an O vacancy with added H near the interface of amorphous HfO2 on amorphous InGaZn4O7, 1.0 Å into the amorphous HfO2 from interface 1 by hybrid DFT (HSE06) (remark: one site in one model; the defect moves or rebonds away from this site; a lower structure may be missing; the passivant doesn't stay bonded at the defect; includes a wider rearrangement of the stack; its depth differs with its charge; not checked against measurements) => binding energy relative to interstitial H 4.7 Å into amorphous HfO2, bound positive, Fermi level at the amorphous InGaZn4O7 valence band edge -1.03 eV, E_b (positive if bound) vs. interstitial H 4.7 Å into amorphous HfO2, E_F at mid-gap of amorphous InGaZn4O7 -1.03 eV, binding energy relative to interstitial H 4.7 Å into amorphous HfO2, bound positive, Fermi level at the amorphous InGaZn4O7 conduction band edge -1.03 eV